Computed values

Task: estimate the r2SCAN+U result for rhombohedral lutetium iron fluoride LuFeF6 [No. 148].
Answer: magnetic moment 0.0 μ_B/atom

Q: What does HSE06 give for monoclinic lutetium cadmium oxide Lu4Cd3O9 [No. 12]?
A: The calculated bandgap energy is 3.7 eV.

Task: estimate the PBE result for orthorhombic cerium technetium phosphide CeTc4P2 [No. 65].
Answer: largest atomic magnetic moment 0.31 μB, spontaneous magnetization 0.03 T, unsigned degree of spin polarisation at EF 48 % and energetic preference for ferromagnetism over the lowest-lying alternative ordering 0.0 meV per magnetic atom

Q: What does PBE give for tetragonal La2Ge2Te [No. 139]?
A: The ρ_calc is 6.50 g/cm³, the formation energy with respect to competing phases is 157 meV atom⁻¹, the cohesive energy per atom is 4.58 eV/atom and the density of states at the Fermi level is 0.48 per eV per atom.